Computed values

near-interface O vacancy in Al2SiO5/GaN(0001), 2.5 Å into amorphous Al2SiO5 from interface 2 (N face, (000-1), of GaN against Al2SiO5), site bonded to 1 Al + 1 Si by HSE06 (remark: one site in one model; a metastable level; not converged with the cell's size; this method missed its lab check; includes rebonding) => vertical charge transition level above the GaN VBM (charge +1 → 0) 3.69 eV, structural relaxation energy after vertical charging, q = +1 to q = 0 1.64 eV, vertical charge transition level above the GaN VBM (charge 0 → +1) 0.24 eV, structural relaxation energy after vertical charging, q = 0 to q = +1 1.82 eV, ΔQ = (Σ m_i ΔR_i²)^½ between charge states +1 and 0 8.4 amu^½ Å
Ga-vacancy defect near the interface of a pseudomorphically strained Al0.25Ga0.75N epilayer on GaN(0001), 1.6 Å into GaN from interface 2, N-face GaN (000-1) / Al0.25Ga0.75N, 4-fold N coordination by HSE06 (remark: one site in one model; a metastable level; the defect moves or rebonds away from this site; a broken-symmetry spin state; this method missed its lab check; includes rebonding) => vertical charge transition level above the GaN VBM (charge +2 → +1) 2.00 eV, structural relaxation energy after vertical charging, q = +2 to q = +1 1.11 eV, ΔQ = (Σ m_i ΔR_i²)^½ between charge states +2 and +1 12.0 amu^½ Å
near-interface N vacancy in SiO2/GaN(1-100), interface 1, 3.3 Å into GaN, 4×Ga coordination by HSE06 (remark: one site in one model; a metastable level; this method missed its lab check) => vertical charge transition level above the GaN VBM (charge +2 → +1) 1.57 eV, structural relaxation energy after vertical charging, q = +2 to q = +1 1.03 eV, vertical charge transition level above the GaN VBM (charge +1 → +2) -0.22 eV, structural relaxation energy after vertical charging, q = +1 to q = +2 0.76 eV, ΔQ = (Σ m_i ΔR_i²)^½ between charge states +2 and +1 3.8 amu^½ Å